Computed values

## cubic LaAgZn$_2$ (Fm$\bar{3}$m, No. 225)
HSE06 results
N(E) within ~0.2 eV of E$_F$: 0.324 states/eV per atom
mean Fermi velocity ⟨v$_F$⟩: 5.410 10⁵ m/s

## cubic BaSnO$_3$, point defect $\mathrm{Lu_{Sn}}$, 1 of 8 replaced
PBEsol+D3(BJ) results
remark: doubtful
total spin magnetic moment of the cell: 0.005 μ_B
largest atomic spin magnetic moment: 0.000 μ_B

## Hf3S4Te2 (P3m1), Nb substituting for Hf (site 2 of 3), 1 in 12
r2SCAN+D3(BJ)-ATM results
N(E) within ~0.4 eV of E$_F$: 0.268 states/eV per atom

## trigonal Hf$_2$ZrSn$_2$Se$_{10}$ (P$\bar{3}$m1, No. 164), point defect $\mathrm{S_{Se}}$ (site 5 of 5), 1 of 30 replaced
HSE06+D3(BJ) results
calculated maximum bandgap in the neighbourhood of the Fermi energy: 0.892 eV
calculated electronic gap between occupied and empty levels: 0.892 eV

## triclinic WSe$_6$ICl$_6$ (P$\bar{1}$, No. 2), point defect $\mathrm{v_{Se}}$ (q = 0) (site 2 of 3), 28-atom cell, chemical potentials of the pure elements
rMS-RPBEl results
remark: doubtful: it includes the strain energy of another functional's geometry
formation energy: -0.16 eV

## cubic MgAuIn (F$\bar{4}$3m, No. 216)
PBEsol results
E$_{form}$: -0.41 eV atom⁻¹

## tetragonal Nb$_2$IrRh (P4/mmm, No. 123), point defect $\mathrm{Ta_{Nb}}$, 1 of 16 replaced
HSE06 results
N(E) within ~0.4 eV of E$_F$: 0.641 states/eV per atom

## HgZn2SSe2 (Pm)
PBE0 results
calculated maximum bandgap in the neighbourhood of the Fermi energy: 1.961 eV
calculated electronic gap between occupied and empty levels: 1.961 eV

## tetragonal ordered Zr$_{0.5}$Ti$_{1.5}$Ge(100) slab (I4mm, No. 107), 5.6 Å thick film
HSE06 results
remark: doubtful: it includes the strain energy of another functional's geometry
γ$_{surf}$: 2.16 J/m^2

## BaPdAlSi2 (I-4m2)
PBEsol results
V/N: 19.5 Å3/atom

## Fe3Co3NiPt (C2/m)
N12 results
net magnetic moment μ: 1.66 μB per atom

## tetragonal Ti$_2$Ni$_2$Ga(100) slab (P4/mbm, No. 127), 10.0 Å thick film
r2SCAN results
work function: 3.77 eV

## Y3RuIn3Ge2 (P-62m)
r2SCAN results
cell parameter a: 7.298 angstrom
lattice parameter c: 4.317 angstrom
ρ$_{calc}$: 7.152 g/cm3
⟨d$_{NN}$⟩: 2.857 angstrom
minimum interatomic distance: 2.784 angstrom

## rhombohedral PdAl$_4$Si(11$\bar{2}$0) slab (R$\bar{3}$m, No. 166), 6.3 Å thick film
PBEsol results
work function: 4.47 eV

## rhombohedral PtPdAgB(11$\bar{2}$0) slab (R3m, No. 160), 6.1 Å thick film
r2SCAN results
γ$_{surf}$: 1.39 J/m^2

## rhombohedral Ni$_3$Ag$_3$Sn$_2$(11$\bar{2}$0) slab (R$\bar{3}$m, No. 166), 10.9 Å thick film
SCAN+rVV10 results
N(E) within ~0.2 eV of E$_F$: 0.477 states/eV per atom